First-principles data

Crystal & Symmetry & Functional & Result & experiment \\
\hline
tetragonal PbMoO4 & I4_1/amd & r2SCAN & crystal density 5.93 g/cm3; formation energy with respect to competing phases 43 meV atom⁻¹; cohesive energy Ec 5.23 eV/atom & PbMoO4 (wulfenite, I41/a): density 6.8 g/cm³ (given as specific gravity) \\
V13S24 & R-3 & r2SCAN & crystal density 3.56 g/cm3; formation energy with respect to competing phases 29 meV atom⁻¹; cohesive energy Ec 4.63 eV/atom & - \\
DyYF6 & P321 & r2SCAN & crystal density 6.65 g/cm3; formation energy with respect to competing phases 27 meV atom⁻¹ & - \\
monoclinic HgNb7S16 & P2/c & r2SCAN+rVV10 & crystal density 4.74 g/cm3; formation energy with respect to competing phases 91 meV atom⁻¹; cohesive energy Ec 5.07 eV/atom; electronic DOS g(EF) 0.33 per eV per atom & - \\
orthorhombic KPt2Sn & Pmmn & r2SCAN & crystal density 8.58 g/cm3; formation energy with respect to competing phases 56 meV atom⁻¹; cohesive energy Ec 4.27 eV/atom; electronic DOS g(EF) 0.33 per eV per atom & - \\
rhombohedral Co4Ge3Sb6Se3 & R-3 & r2SCAN+rVV10 & crystal density 7.18 g/cm3; formation energy with respect to competing phases 43 meV atom⁻¹; cohesive energy Ec 3.77 eV/atom & - \\
tetragonal Ca9Pt2O9 & I4/mmm & r2SCAN & crystal density 5.25 g/cm3; formation energy with respect to competing phases 118 meV atom⁻¹; cohesive energy Ec 5.56 eV/atom; electronic DOS g(EF) 0.10 per eV per atom & - \\
orthorhombic Sc2Ta3Ge4 & Pnma & r2SCAN & crystal density 9.77 g/cm3; formation energy with respect to competing phases -68 meV atom⁻¹; cohesive energy Ec 5.96 eV/atom; electronic DOS g(EF) 0.30 per eV per atom & - \\